Simulation summary

compound, symmetry, system, method, remark, result
Ir(CH2CHCH2)(CO)3* dissociation into Ir(CH2CHCH2)(CO)2* and CO* on Ir(100), -, -, RPBE//rev-vdW-DF2, it probably has a faster way to split, activation barrier from the adsorbed reactant 0.04 eV; energy of the transition state relative to the gas-phase reactant -2.95 eV
O interstitial in amorphous In-Ga-Zn-O (In:Ga:Zn = 1:1:4), -, site mean, HSE06 (relaxed in HSE06), a learned potential made the glass; not checked against measurements; it may sooner change its charge at some sites; a lower hop is often missed, "lowest single-hop barrier (charge -2, the spare oxide ion moves on) 0.72 eV"
alpha-quartz SiO2, P3221, "S on O's site next to S on O's site, charge +1, spin 1/2, about C2 symmetry, nucleus: O with 2 Si at 1.60 to 1.63 Å, 3.06 Å from the atom with the most spin, mean of 2 alike", DFT-HSE06, -, principal ¹⁷O hyperfine value (smallest in size) -1.06 MHz; principal ¹⁷O hyperfine value (middle in size) -1.13 MHz; principal ¹⁷O hyperfine value (largest in size) -4.19 MHz; core-polarization part of the isotropic ¹⁷O hyperfine coupling 0.71 MHz
cubic Y2O3, Ia-3, "Hf on Y's site next to interstitial O, charge -2, C1 symmetry, local vibrational mode: the highest of 3, mainly a stretch of Hf-O", HSE06 at r2SCAN's lattice, "its lab check passed, but had no case like this", harmonic wavenumber 687 cm-1
Al–ligand bond scission in Al(N(CH3)2)3* giving Al(N(CH3)2)2* + N(CH3)2* on the Al/Ru termination of RuAl(110), -, -, RPBE//rev-vdW-DF2, -, activation barrier from the adsorbed reactant 0.41 eV; energy of the transition state relative to the gas-phase reactant -0.23 eV
monoclinic zirconium oxide, -, "hafnium–nitrogen defect pair (Hf(Zr)–N(O)), charge 0, spin 1/2, on the O site with 3 Zr at a mean 2.09 Å, about C1 symmetry, nucleus: O with 3 Zr at 2.04 to 2.17 Å, 2.79 Å from the atom with the most spin", DFT-HSE06, "this charge is never the stable one; the sign means little, as η is near 1", quadrupole coupling eQVzz/h of ¹⁷O -0.80 MHz; field-gradient asymmetry η 0.92
"Si(100)-(2×1), with one OH and one H on each dimer, and every OH on the same side of the row", -, "reaction O-H* + O-AlMe(OiPr)* → (O)2Al(OiPr)* + CH4 (later ligand exchange; following O-H* + AlMe2(OiPr) → O-AlMe(OiPr)* + CH4; the grafted Al is bonded to one O and one OH of the surface), 1.18 nm² cell", r2SCAN+rVV10, this method missed its lab check on barriers, activation barrier 0.79 eV; reverse barrier (from an intermediate) 1.31 eV
amorphous In-Zn oxide (In:Zn = 5:1), -, "H atom (neighbours In at 1.81 Å (which has 4 O), In at 2.00 Å (5 O); nearest O at 2.56 and 2.73 Å) at an O vacancy with one H 2.8 Å away (charge -1; as H on metal; the missing O was bonded to 2 In and 1 Zn; the metals nearest to the vacant site are In at 1.8 Å, Zn at 1.9 Å, In at 2.5 Å, Zn at 2.7 Å and In at 3.6 Å)", DFT-r2SCAN, "such values missed their lab check, which had only other elements; a learned potential made the glass; it may ionize in a larger cell; metals trap two of the electrons, and in HSE06 such forms are almost never as stable as charge +1", quadrupole coupling C_Q of ²H 0.074 MHz; field-gradient asymmetry η 0.05
a shorted capacitor of tetragonal (P42/nmc) Hf0.5Zr0.5O2 (100) between Ta-ended TaN(111) electrodes, -, "8 cation planes thick, ordered alloy, clamped to the polar phase's lattice, pseudocubic indices, fourfold axis in the plane along the polar phase's long axis, rock-salt TaN strained to fit the film, abrupt single-domain model, planes counted from an interface, mean of both sides", r2SCAN+rVV10, not checked against measurements; some inner layers became distorted; an electrode reconstructed, mean cation Bader charge in cation plane 1 2.21 e; mean cation Bader charge in cation plane 2 2.66 e; mean cation Bader charge in cation plane 3 2.67 e; mean cation Bader charge in cation plane 4 2.67 e
6-layer stack of WS2 in AbA BcB AbA BcB CaC AbA stacking, -, "stacking notation starts at the bottom, capitals mark anions", rev-vdW-DF2 with spin-orbit coupling, not checked against measurements, valence band maximum relative to the vacuum above (at Γ) -5.444 eV; share of the valence band maximum on layer 1 from the bottom 1 %; share of the valence band maximum on layer 2 from the bottom 4 %; share of the valence band maximum on layer 3 from the bottom 11 %; share of the valence band maximum on layer 4 from the bottom 29 %; share of the valence band maximum on layer 5 from the bottom 40 %
cubic scandium(III) oxide, "Ia-3, cubic", tantalum at an interstitial site (Ta(i)), DD-RSH-CAM, a lower state may be missing; this method missed its lab check, highest stable charge 5 e; lowest stable charge -1 e
[Zr(C4H5NO4)(OH)2(H2O)2] in water, -, "pentagonal bipyramidal, singlet, ligand bound by 1 amine N and 2 carboxyl O; ligand, in any protonation state: L-aspartate", ωB97M-V/SMD//B3LYP-D4 with 12 explicit outer waters, -, total intrinsic atomic orbital charge on the outer waters -0.03 e